First-principles data

La5V2O12 (space group C2, no. 5) by r2SCAN+DMFT at 600 K with no U on the anions, paramagnetic, at long wavelengths -> DMFT refractive index n in the long-wavelength limit 2.22
alpha-oxovanadium(IV) sulfate by r2SCAN+DMFT at 600 K with no U on the anions, paramagnetic, at long wavelengths -> DMFT refractive index n in the long-wavelength limit 1.94; vs experimental value: VO(SO4) (phase not stated): refractive index 1.845 (at 589 nm, greatest principal value)
Cu2NiMnO4 (space group C2/c, no. 15), double counting: following, bands: r2scan, kelvin: 600, wavelength: 633 by r2SCAN+DMFT at 600 K with no U on the anions, paramagnetic, at long wavelengths -> DMFT refractive index n in the long-wavelength limit 2.54
Nb3V3O8 (space group P21/m, no. 11), double counting: following, bands: r2scan, kelvin: 600, wavelength: 633 by r2SCAN+DMFT at 600 K with no U on the anions, paramagnetic, at long wavelengths -> DMFT refractive index n in the long-wavelength limit 3.21
CuCrSe2 (copper chromium diselenide) (space group R3m, no. 160), double counting: following, bands: r2scan, kelvin: 600, wavelength: 633 by r2SCAN+DMFT at 600 K with no U on the anions, paramagnetic, at long wavelengths -> DMFT refractive index n in the long-wavelength limit 3.78
HgNiMn2O6 (space group R-3, no. 148), u: 7.8, double counting: following, bands: r2scan, kelvin: 600, wavelength: 633 by r2SCAN+DMFT at 600 K with U = 7.8 eV and no U on the anions, paramagnetic, at long wavelengths -> DMFT refractive index n in the long-wavelength limit 2.71
FeTeO3 (space group Pnma, no. 62), double counting: following, bands: pbesol, kelvin: 600, wavelength: 633 by PBEsol+DMFT at 600 K with no U on the anions, paramagnetic, at long wavelengths -> DMFT refractive index n in the long-wavelength limit 2.35
FeO (space group Ama2), double counting: following, bands: pbesol, kelvin: 600, wavelength: 633 by PBEsol+DMFT at 600 K with no U on the anions, paramagnetic, at long wavelengths -> DMFT refractive index n in the long-wavelength limit 2.10; vs experimental value: FeO (Fm-3m): refractive index 2.32 (at 589 nm, approximate value)
β-MnO2 (space group P42/mnm), double counting: following, bands: pbesol, kelvin: 600, wavelength: 633 by PBEsol+DMFT at 600 K with no U on the anions, paramagnetic, at long wavelengths -> DMFT refractive index n in the long-wavelength limit 3.10; vs experimental value: MnO2 (pyrolusite, P42/mnm): refractive index 2.4 (at 589 nm)
Mg3Mn5O4(BO3)4 (space group P1, no. 1) by PBEsol+DMFT at 600 K with no U on the anions, paramagnetic, at long wavelengths -> DMFT refractive index n in the long-wavelength limit 1.96
Cr3BO6 (space group Pnma, no. 62) by r2SCAN+DMFT at 600 K with no U on the anions, paramagnetic, at long wavelengths -> DMFT refractive index n in the long-wavelength limit 2.24
VO2 (vanadium(IV) oxide) (space group P4/nmm, no. 129), double counting: following, bands: r2scan, kelvin: 600, wavelength: 633 by r2SCAN+DMFT at 600 K with no U on the anions, paramagnetic, at long wavelengths -> DMFT refractive index n in the long-wavelength limit 2.47; vs experimental value: VO2 (P21/c): refractive index 2.59
Mn2O3 (manganic oxide) (space group R-3, no. 148), u: 4.0, double counting: following, bands: pbesol, kelvin: 600, wavelength: 633 by PBEsol+DMFT at 600 K with U = 4 eV and no U on the anions, paramagnetic, at long wavelengths -> DMFT refractive index n in the long-wavelength limit 2.64; vs experimental value: Mn2O3 (phase not stated): refractive index 2.35
triclinic iron orthovanadate (space group P-1, no. 2) by PBEsol+DMFT at 600 K with no U on the anions, paramagnetic, at long wavelengths -> DMFT refractive index n in the long-wavelength limit 2.21
PrMoO3 (space group Pnma, no. 62), double counting: following, bands: r2scan, kelvin: 600, wavelength: 633 by r2SCAN+DMFT at 600 K with no U on the anions, paramagnetic, at long wavelengths -> DMFT refractive index n in the long-wavelength limit 2.72
Cr3O5 (space group P-1, no. 2), double counting: following, bands: r2scan, kelvin: 600, wavelength: 633 by r2SCAN+DMFT at 600 K with no U on the anions, paramagnetic, at long wavelengths -> DMFT refractive index n in the long-wavelength limit 2.79